With r2SCAN+rVV10, we obtain for the reaction MoF6 → MoF4* + F* + F* at a full inhibitor layer of trimethoxy(propyl)silane (bound by Si(nPr)(OMe)3 → SiC5H13O2* + CH2O* + ½ H2; 2.0 per nm²) on clean (110) surface of molybdenum (1.54 nm² periodic slab model) (remark: the inhibitors move aside, over an unknown barrier) a reacting Mo-F distance at the transition state (shortest of 3) of 2.03 Å, a reacting Mo-F distance at the transition state (longest of 3) of 2.92 Å and a reacting Mo-Mo distance at the transition state of 2.98 Å.